Simulation summary

DFT-PBEsol run on CoVAs2 [Pmn21] finished: calculated band gap = 0.00 eV
WC run on As2 Ga1 In2 N1 [Imm2, no. 44] finished: calculated band gap = 0.00 eV
PBEsol+D3 run on Al1 In2 N3 [Cmc2₁, no. 36], +2.25% (100) biaxial strain finished: volume = 14.0 Å³/atom
DFT-PBE run on Pb2OF5 [C2/m] finished: volume = 16.8 Å³/atom
DFT-PBE run on Al1 Si1 Ti3 [Pm3̄m, no. 221] finished: volume = 19.4 Å³/atom
optB88-vdW run on SnGe3S2Se2 [Pm], +0.8% biaxial strain in the (001) plane finished: energy relative to the unstrained cell = 0.789 meV/atom, mean in-plane stress, positive in tension = 0.625 GPa
rSCAN run on Ag1 Au5 Sn2 [Pm, no. 6] finished: density of states within about 0.2 eV of the Fermi level = 0.244 states/eV per atom
DFT-PBE run on Ga3AlP2As2 [Cm], -1.5% uniaxial strain along [001] (remark: doubtful) finished: mean electronic relative permittivity = 11.23, long-wavelength refractive index (mean over directions) = 3.351
PET-OMAD-S (machine-learned potential) run on Li7Pb2 [Cmmm] finished: energy of formation = -0.35 eV/atom
PET-OMat-S (machine-learned potential) run on C1 N1 Ta4 [P312, no. 149] finished: shear modulus (Hill average) = 126.4 GPa, Young's modulus (Hill average) = 328.9 GPa, energy relative to the P31m order = -25.22 meV/atom
DFT-PBEsol run on CaCu5-type LaCo₅, +2.4% (112̄0) biaxial strain finished: strain normal to the (11-20) plane = -2.948 %
DFT-PBEsol run on Pt1 W1 [P4/nmm, no. 129] (remark: without LO-TO splitting) finished: top optical phonon = 220 cm-1
DFT-PBEsol run on strontium metaniobate [P4/mmm, no. 123] (remark: without LO-TO splitting) finished: top optical phonon = 854 cm-1
DFT-PBE run on Ir2Pd2GeSi [P3m1] finished: energy of formation = -0.32 eV/atom
optB88-vdW run on TiNbSe2Te2 [Pm] finished: density of states within about 0.2 eV of the Fermi level = 0.588 states/eV per atom
HSE03 run on titanium orthosilicate [Cmmm, no. 65], fixed GeSiO₄ cell finished: calculated band gap = 2.37 eV